Computed values

compound & symmetry & system & functional & remark & result \\
\hline
GaN & - & Fe atom occupying a Ga lattice site adjacent to a N vacancy, total magnetic moment 5 μB for q = +3 and 4 μB for q = +2, metastable configuration at q = +3 & DD-r2SCAN & such values missed their lab check & vertical emission energy for radiative electron capture at charge state +3 3.12 eV; vertical photoionisation energy for hole release from charge state +3 0.57 eV \\
α-Al2O3 & R-3c, No. 167 & Mo interstitial defect, overall spin moment 1 μB when the defect charge is +5, 2 μB when it is +4 & HISS & the same atoms are lower as another defect; an unsure charge correction; such values missed their lab check & vertical emission energy for radiative electron capture at charge state +5 7.41 eV; vertical photoionisation energy for hole release from charge state +5 2.04 eV \\